| crystal | system | theory | remark | result |
|---|---|---|---|---|
| bare Mo(110) | bis(ethylbenzene)molybdenum adsorbed on a full inhibitor layer of ethanol (bound by EtOH → C2H5O* + ½ H2; 5.9 per nm²), less one molecule per cell,, 1.54 nm² cell | r2SCAN+rVV10 | the reference layer relaxed to a lower form | shortest intermolecular H···H contact (molecule to inhibitor) 2.24 Å; elevation of the precursor's Mo above the highest non-hydrogen atom of the undisturbed layer 3.0 Å; total Bader charge of the adsorbed molecule 0.00 e |
| bare W(110) | tetrakis(ethylmethylamido)hafnium adsorbed on a full inhibitor layer of acetic acid (bound by AcOH → C2H3O2* + ½ H2; 7.4 per nm²), less one molecule per cell,, 1.48 nm² cell | r2SCAN+rVV10 | - | shortest intermolecular H···H contact (molecule to inhibitor) 2.13 Å; elevation of the precursor's Hf above the highest non-hydrogen atom of the undisturbed layer 4.6 Å; total Bader charge of the adsorbed molecule 0.01 e |
| pristine (100) surface of TiN | tricarbonyl(2,3-dimethylbutadiene)ruthenium adsorbed on a full inhibitor layer of butylphosphonic acid (bound by BuPO3H2 → PC4H10O3* + ½ H2; 5.6 per nm²), less one molecule per cell,, 1.78 nm² cell | r2SCAN+rVV10 | its electronic state is in doubt | shortest intermolecular H···H contact (molecule to inhibitor) 2.17 Å; elevation of the precursor's Ru above the highest non-hydrogen atom of the undisturbed layer 1.8 Å; total Bader charge of the adsorbed molecule -0.01 e |
| bare Ru(0001) | tetrakis(tert-butoxo)hafnium adsorbed on a full inhibitor layer of butylphosphonic acid (bound by BuPO3H2 → PC4H10O3* + ½ H2; 5.7 per nm²), 1.57 nm² cell | r2SCAN+rVV10 | the reference layer relaxed to a lower form | shortest intermolecular H···H contact (molecule to inhibitor) 2.16 Å; elevation of the precursor's Hf above the highest non-hydrogen atom of the undisturbed layer 4.0 Å; total Bader charge of the adsorbed molecule 0.01 e |